Task: estimate the DFT (r2SCAN) result for Ba2CaWO6 (space group C2/m).
Answer: static εr 26.1

Task: estimate the PBEsol+D3 result for Rb3Ag3Sb2 (rubidium silver antimonide) (space group R-3m).
Answer: direction-averaged hole mass mh (harmonic mean) 0.678 m0

Q: What does DFT (PBEsol) give for BaHgGa2Al (space group I-4m2)?
A: The bulk modulus K is 56 GPa.

Q: What does DFT (r2SCAN) give for Ta4WMoPt2 (space group Amm2)?
A: The density ρ is 17.26 g/cm^3, the nearest-neighbor distance averaged over all atoms is 2.747 Å, the lattice parameter along the a axis is 3.282 Å, the lattice parameter b is 6.186 Å, the c is 13.21 Å and the average distance from the Pt site to its 8 nearest neighbors is 2.799 Å.

Q: What does PET-OMat-S (machine-learned potential) give for Sr2AgAuO4 (strontium silver gold oxide) (space group C2/m) (+1% biaxial strain in the (100) plane)?
A: The lowest optical phonon frequency at Γ (imaginary shown as negative) is 53.92 cm⁻¹.

Q: What does DFT (r2SCAN) give for AsTe3 (space group Pmmm) (on the lattice of SbTe3) (remark: doubtful)?
A: The D(E) averaged from about 0.2 eV below to about 0.2 eV above EF is 0.569 states/eV per atom and the average Fermi velocity is 12.06 10⁵ m/s.

Q: What does r2SCANh give for ScBiS3 (space group R3c)?
A: The computed minimum direct band gap is 2.491 eV.

Task: estimate the DFT (r2SCAN) result for MgHgS2 (space group R-3m).
Answer: formation energy per atom -0.91 eV/atom

Q: What does DFT (r2SCAN) give for B20 NiSi (space group P213) (-2% biaxial strain in the (001) plane)?
A: The lowest optical phonon frequency at Γ (imaginary shown as negative) is 97.01 cm⁻¹.

Task: estimate the DFT (r2SCAN) result for SrMgS4 (strontium magnesium sulfide) (space group I222).
Answer: static εr 10.3

Q: What does rVV10 give for VTe2 (space group P-3m1) (+3.6% shear strain between [1-100] and [0001])?
A: The magnetization M is 0.39 μB/atom.

Task: estimate the DFT (PBEsol) result for InCu2Sn4 (space group R-3m).
Answer: formation energy per atom 0.00 eV/atom

Q: What does DFT (r2SCAN) give for AlB2N3 (space group Imm2) (at 5 GPa)?
A: The longest B bond length in the first coordination shell is 1.628 Å and the volumetric strain is -1.566 %.

Task: estimate the MACE-MPA-0 (machine-learned potential) result for Cu2NiCo (space group P4/mmm).
Answer: formation energy per atom 0.13 eV/atom

Task: estimate the PET-OMat-S (machine-learned potential) result for Ni4MnGe3 (nickel manganese germanide) (space group Im-3m) (remark: not the ground state; without LO-TO splitting).
Answer: highest-frequency Γ mode without LO–TO splitting 247 cm⁻¹

Q: What does DFT (r2SCAN) give for CaTiV2O8 (space group I-4m2) (on the lattice of CaZrV2O8) (remark: doubtful: two programs disagree under PBEsol)?
A: The lowest optical phonon frequency at Γ (imaginary shown as negative) is -134.3 cm⁻¹.

Task: estimate the DFT (LDA) result for ordered Hf0.5Ti0.5Au (space group P4mm) (at 5 GPa).
Answer: V/N 16.7 Å³/atom

Task: estimate the DFT (r2SCAN) result for RbPbSbCl6 (space group P312).
Answer: lattice parameter along the a axis 7.272 Å, c 7.021 Å, density ρ 3.239 g/cm^3, nearest-neighbor distance averaged over all atoms 2.771 Å, smallest first-neighbour distance of antimony 2.675 Å and longest Sb bond length in the first coordination shell 2.675 Å

Task: estimate the r2SCAN+D3(BJ) result for AlNbO4 (aluminum niobium oxide) (space group I-4m2) (started as I-4m2).
Answer: V/N 11.3 Å³/atom

Q: What does r2SCAN+rVV10 give for RhVO4 (rhodium vanadium oxide) (space group I41md) (on the lattice of RhTaO4)?
A: The computed minimum direct band gap is 0.441 eV.

Q: What does DFT (PBEsol) give for Fe4Co2Al3Si3 (space group Imm2)?
A: The polycrystalline P-wave velocity is 8.100 km s⁻¹, the transverse elastic wave velocity in the polycrystal is 4.756 km s⁻¹ and the Debye temperature derived from elastic moduli is 714.0 K.

Task: estimate the PET-OMat-S (machine-learned potential) result for MnInSi (manganese indium silicide) (space group Pmmm).
Answer: formation energy per atom 0.15 eV/atom

Q: What does SevenNet-0 (machine-learned potential) give for CsKAs2O4 (space group C2)?
A: The polycrystalline shear modulus in the Voigt-Reuss-Hill approximation is 10.58 GPa, the Hill-averaged Young's modulus is 27.89 GPa, the Hill-averaged Poisson ratio is 0.318, the polycrystalline P-wave velocity is 3.239 km s⁻¹, the transverse elastic wave velocity in the polycrystal is 1.673 km s⁻¹ and the Debye temperature derived from elastic moduli is 201.6 K.

Task: estimate the DFT (r2SCAN) result for Pb3SnS4 (lead tin sulfide) (space group C2/m).
Answer: lowest optical phonon frequency at Γ (imaginary shown as negative) -48.43 cm⁻¹

Q: What does DFT (PBEsol) give for Li2TaNb5O16 (space group P1)?
A: The static εr is 31.4.

Task: estimate the DFT (PBEsol) result for InAl2Sb3 (indium aluminum antimonide) (space group Imm2).
Answer: direction-averaged hole mass mh (harmonic mean) 0.130 m0, polycrystalline shear modulus in the Voigt-Reuss-Hill approximation 25.99 GPa, Hill-averaged Young's modulus 66.45 GPa, Hill-averaged Poisson ratio 0.279 and estimated Vickers hardness (empirical correlation) 3.924 GPa

Task: estimate the revTPSS result for YAlF6 (yttrium aluminum fluoride) (space group Fm-3m) (-3% biaxial strain in the (001) plane).
Answer: strain energy 28.43 meV atom⁻¹ and ⟨σ∥⟩ (tension positive) -9.312 GPa

Q: What does hybrid DFT (HSE06) give for ordered ScTe0.5Se0.5 (space group R-3m)?
A: The D(E) averaged from about 0.2 eV below to about 0.2 eV above EF is 0.435 states/eV per atom and the average Fermi velocity is 3.964 10⁵ m/s.

Q: What does DFT (PBEsol) give for ordered Mg0.25Cd0.75O (space group P-43m)?
A: The computed minimum direct band gap is 0.418 eV.

Task: estimate the DFT (r2SCAN) result for BaRuPb2O6 (barium ruthenium lead oxide) (space group R-3).
Answer: magnetization M 0.20 μB/atom

Q: What does optB88-vdW give for Ruddlesden-Popper Ba2SnO4 (space group I4/mmm) (+0.8% biaxial strain in the (001) plane)?
A: The strain energy is 1.191 meV atom⁻¹ and the ⟨σ∥⟩ (tension positive) is 1.361 GPa.

Q: What does DFT (r2SCAN) give for the Ba-Au-Ni compound BaAu2Ni (space group R-3m)?
A: The electrical resistivity at 300 K is 17.4 uOhm cm.